{"formula": "Zn7S3Te4", "sg": "Imm2", "case": "neutral sulfur vacancy defect (site 1 of 2), 28-atom cell, chemical potentials of the pure elements", "xc": "DFT (PBEsol)", "remark": "doubtful: this method may have relaxed the cell to another structure than the given one", "defect formation enthalpy ΔHf [eV]": 3.53}
{"formula": "LiYPo2", "sg": "R-3m", "case": "neutral yttrium vacancy defect, 28-atom cell, chemical potentials of the pure elements", "xc": "AM05", "remark": "doubtful", "defect formation enthalpy ΔHf [eV]": 4.66}
{"formula": "LaYO3", "sg": "P-6m2", "case": "neutral yttrium vacancy defect, 45-atom cell, chemical potentials of the pure elements", "xc": "DFT (r2SCAN)", "defect formation enthalpy ΔHf [eV]": 12.87}
{"formula": "ThPtIn", "sg": "P-62m", "case": "neutral thorium on the indium site, 27-atom cell, chemical potentials of the pure elements", "xc": "MACE-MPA-0 (machine-learned potential)", "defect formation enthalpy ΔHf [eV]": 1.18}
{"formula": "LaRh2PtB", "sg": "P4/mmm", "case": "neutral boron vacancy defect, 30-atom cell, chemical potentials of the pure elements", "xc": "optB88-vdW", "remark": "doubtful: it includes the strain energy of another functional's geometry", "defect formation enthalpy ΔHf [eV]": 0.55}
{"formula": "LiBeAs", "sg": "P63mc", "case": "neutral arsenic vacancy defect, 72-atom cell, chemical potentials of the pure elements", "xc": "SCAN", "remark": "doubtful: it includes the strain energy of another functional's geometry", "defect formation enthalpy ΔHf [eV]": 4.30}
{"formula": "ordered CdS0.8Se0.2", "sg": "Cm", "case": "neutral cadmium vacancy defect (site 4 of 5), 30-atom cell, chemical potentials of the pure elements", "xc": "DFT (r2SCAN)", "defect formation enthalpy ΔHf [eV]": 4.35}
{"formula": "Sc12FeAl3", "sg": "P4/mmm", "case": "neutral iron on the scandium site (site 2 of 5), 32-atom cell, chemical potentials of the pure elements", "xc": "optB88-vdW", "remark": "doubtful: it includes the strain energy of another functional's geometry", "defect formation enthalpy ΔHf [eV]": 0.86}
{"formula": "Ga3N2P", "sg": "R3", "case": "neutral nitrogen vacancy defect (site 2 of 2), 24-atom cell, chemical potentials of the pure elements", "xc": "DFT (r2SCAN)", "defect formation enthalpy ΔHf [eV]": 2.28}
{"formula": "TiNb2Al9", "sg": "Fmmm", "case": "neutral interstitial oxygen atom, 36-atom cell, chemical potentials of the pure elements", "xc": "MACE-MPA-0 (machine-learned potential)", "defect formation enthalpy ΔHf [eV]": -2.41}
{"formula": "TaW2MoSe8", "sg": "Cm", "case": "neutral tungsten vacancy defect (site 2 of 2), 24-atom cell, chemical potentials of the pure elements", "xc": "r2SCAN+D3(BJ)", "defect formation enthalpy ΔHf [eV]": 3.62}
{"formula": "SrTi2O5", "sg": "C2", "case": "neutral Ti vacancy (site 3 of 3), 48-atom cell, from the pure elements", "xc": "hybrid DFT (HSE06)", "defect formation enthalpy ΔHf [eV]": 14.83}
{"formula": "Sc6Ga2O", "sg": "Fm-3m", "case": "neutral O vacancy, 36-atom cell, from the pure elements", "xc": "DFT (r2SCAN)", "defect formation enthalpy ΔHf [eV]": 6.55}
{"formula": "MgCdZn5O7", "sg": "R3m", "case": "neutral cadmium on the zinc site (site 3 of 5), 42-atom cell, chemical potentials of the pure elements", "xc": "AM05", "remark": "doubtful: it includes the strain energy of another functional's geometry", "defect formation enthalpy ΔHf [eV]": 1.00}
{"formula": "beta2-Na2UF6", "case": "neutral uranium on the sodium site, 27-atom cell, chemical potentials of the pure elements", "xc": "DFT (PBEsol)", "remark": "doubtful", "defect formation enthalpy ΔHf [eV]": 1.29}
{"formula": "MgZnSiO4", "sg": "Pmc21", "case": "neutral magnesium vacancy defect, 28-atom cell, chemical potentials of the pure elements", "xc": "DFT (r2SCAN)", "defect formation enthalpy ΔHf [eV]": 7.63}
{"formula": "Sc2Zn3Al", "sg": "P63/mmc", "case": "neutral zinc vacancy defect, 36-atom cell, chemical potentials of the pure elements", "xc": "r2SCAN+D3(BJ)", "defect formation enthalpy ΔHf [eV]": 1.87}
{"formula": "Pd5In6", "sg": "C2/m", "case": "neutral palladium vacancy defect (site 2 of 3), supercell size: 33 atoms, chemical potential limit: Pd-rich", "xc": "r2SCAN+D3(BJ)-ATM", "defect formation enthalpy ΔHf [eV]": 1.17}
{"formula": "MgRhSi2", "sg": "Cmcm", "case": "neutral interstitial nitrogen atom, 32-atom cell, chemical potentials of the pure elements", "xc": "optB88-vdW", "remark": "doubtful: it includes the strain energy of another functional's geometry", "defect formation enthalpy ΔHf [eV]": -0.28}
{"formula": "WFeIr6", "sg": "P4/mmm", "case": "neutral Ir vacancy (site 1 of 2), 32-atom cell, from the pure elements", "xc": "DFT (PBEsol)", "defect formation enthalpy ΔHf [eV]": 2.98}
{"formula": "Sc4IrCu2Zn", "sg": "R-3m", "case": "neutral scandium vacancy defect (14-fold site), 32-atom cell, chemical potentials of the pure elements", "xc": "hybrid DFT (HSE06)", "remark": "doubtful: it includes the strain energy of another functional's geometry", "defect formation enthalpy ΔHf [eV]": 3.02}
{"formula": "Mg3Zn4O7", "sg": "Imm2", "case": "neutral zinc vacancy defect (site 2 of 2), 28-atom cell, chemical potentials of the pure elements", "xc": "PBEsol+D3(BJ)", "remark": "doubtful: it includes the strain energy of another functional's geometry", "defect formation enthalpy ΔHf [eV]": 6.47}
{"formula": "LaAgGeTe3", "sg": "P21/m", "case": "neutral tellurium vacancy defect (next to 1 Ag, 2 Ge and 3 La), 24-atom cell, chemical potentials of the pure elements", "xc": "DFT (r2SCAN)", "defect formation enthalpy ΔHf [eV]": 2.42}
{"formula": "Ra2MgF6", "sg": "I4/mmm", "case": "neutral Ra vacancy, 45-atom cell, from the pure elements", "xc": "DFT (PBEsol)", "defect formation enthalpy ΔHf [eV]": 12.63}
{"formula": "K2TiNbO6", "sg": "P4mm", "case": "neutral potassium vacancy defect (site 1 of 2), 30-atom cell, chemical potentials of the pure elements", "xc": "hybrid DFT (HSE06)", "remark": "doubtful: it includes the strain energy of another functional's geometry", "defect formation enthalpy ΔHf [eV]": 4.51}
{"formula": "InGa5P2As4", "sg": "Cm", "case": "neutral indium on the gallium site (site 2 of 5), 36-atom cell, chemical potentials of the pure elements", "xc": "MACE-MPA-0 (machine-learned potential)", "defect formation enthalpy ΔHf [eV]": 0.34}
{"formula": "HfPdIn2", "sg": "P4/mmm", "case": "neutral In-on-Pd antisite, 32-atom cell, from the pure elements", "xc": "MS-PBEl", "remark": "doubtful: it includes the strain energy of another functional's geometry", "defect formation enthalpy ΔHf [eV]": 2.06}
{"formula": "LaRu", "sg": "P63/mmc", "case": "neutral interstitial carbon atom, 32-atom cell, chemical potentials of the pure elements", "xc": "DFT (r2SCAN)", "remark": "doubtful", "defect formation enthalpy ΔHf [eV]": 0.78}
{"formula": "ordered GeS0.375Te0.625", "sg": "Pm", "case": "neutral germanium on the sulfur site (site 1 of 3), 32-atom cell, chemical potentials of the pure elements", "xc": "PET-MAD-S 1.6 (machine-learned potential)", "defect formation enthalpy ΔHf [eV]": 1.57}
{"formula": "Ba2MgAl3Ge4", "sg": "P-4m2", "case": "neutral aluminum vacancy defect (4-fold site), 30-atom cell, chemical potentials of the pure elements", "xc": "PET-OMAD-S (machine-learned potential)", "defect formation enthalpy ΔHf [eV]": -0.01}
{"formula": "Hf5Ta2C7", "sg": "P-1", "case": "neutral carbon vacancy defect (next to 3 Hf and 3 Ta), 28-atom cell, chemical potentials of the pure elements", "xc": "DFT (r2SCAN)", "defect formation enthalpy ΔHf [eV]": 1.49}
{"formula": "Pd3Au8", "sg": "C2/m", "case": "neutral Au interstitial, 33-atom cell, Au-rich", "xc": "hybrid DFT (HSE06)", "remark": "doubtful: it includes the strain energy of another functional's geometry", "defect formation enthalpy ΔHf [eV]": 4.07}